Computed values

Li8Hg (I4/mmm) | r²SCAN | reflectivity at 589 nm: 88.13 % | real part of the complex refractive index at 589 nm: 0.390 | imaginary refractive index (589 nm): 3.347 | real part of the complex refractive index at 193 nm: 0.583 | imaginary refractive index (193 nm): 0.835
ordered PbGeS₀.₅Se₁.₅ (I4/mmm), pressure: 4 GPa | GGA-PBEsol | reflectivity at 589 nm: 65.33 % | real part of the complex refractive index at 589 nm: 5.468 | imaginary refractive index (589 nm): 4.609 | real part of the complex refractive index at 193 nm: 1.077 | imaginary refractive index (193 nm): 1.585